(In₀.₂₅Gd₀.₇₅)₂O₃ (#206), configurationally random alloy by r2SCAN meta-GGA → ΔH_f -3.2 eV/atom